First-principles data

According to TM, Zr_Ti (7-fold site) in Ti5Te4 [I4/m] (1 in 15) (remark: doubtful: it includes the strain energy of another functional's geometry) has a substitution energy of -0.15 eV.

According to r²SCAN+SOC, Cu_Pt in Hf6PtSn [Pm-3] (1 in 4) (remark: doubtful: it includes the strain energy of another functional's geometry) has a substitution energy of 2.56 eV.

At the optB86b-vdW level, In substituting for Cu in delafossite CuAlO2 [R-3m] (1 in 7) (remark: doubtful: it includes the strain energy of another functional's geometry) shows a substitution energy of 0.79 eV.

At the PET-MAD-S 1.6 (machine-learned potential) level, Ta_Hf in HfZr2Cu [P4/mmm] (1 in 8) shows a substitution energy of 0.25 eV.

According to vdW-DF2, I substituting for S (site 3 of 8) in Cd5Hg3S8 [P3m1] (1 in 24) has a substitution energy of 0.05 eV.

At the HSE level, Fe_Os in OsClBr3 [Cc] (1 in 6) (remark: doubtful: it includes the strain energy of another functional's geometry) shows a substitution energy of -1.97 eV.

According to MACE-MPA-0 (machine-learned potential), P_S (next to 4 Sc) in Sc5AgS8 [I-4m2] (1 in 16) has a substitution energy of 1.90 eV.

At the AM05 level, Hg_Au in Pd2AuZn [P4/mmm] (1 in 8) (remark: doubtful: it includes the strain energy of another functional's geometry) shows a substitution energy of -0.33 eV.

At the r²SCAN level, Ti_Cu in Cu3AsS4 [P-43m] (1 in 12) shows a substitution energy of -2.46 eV.

According to r²SCAN, Li substituting for Mo in CuMoO4-III [P-1] (1 in 4) (remark: not the ground state) has a substitution energy of 8.28 eV.

According to HSE06+D3(BJ), Sb_S (site 1 of 3) in orpiment (As2S3) (1 in 24) (remark: doubtful: it includes the strain energy of another functional's geometry) has a substitution energy of 1.57 eV.

At the GGA-PBEsol level, Hg_Mg in ordered Mg0.25Cd0.25Zn0.5Se [Pmm2] (1 in 4) shows a substitution energy of 2.04 eV.

According to HSE, Pt_Pd in padmaite (PdBiSe) (1 in 8) has a substitution energy of 0.03 eV.

At the SOGGA level, S_P in W3P [C2] (1 in 8) shows a substitution energy of 1.32 eV.

At the r²SCAN+rVV10+SOC level, Pb_Al in PdAl2 [Fm-3m] (1 in 32) (remark: doubtful: it includes the strain energy of another functional's geometry) shows a substitution energy of 1.19 eV.

According to PET-OMat-S (machine-learned potential), Pb_Bi in YZrBi [I4/mmm] (1 in 10) has a substitution energy of 0.50 eV.